According to rev-vdW-DF2, the (010) surface of La2WMoC3 [Cm] (8.5 Å film) has a work function of 3.20 eV.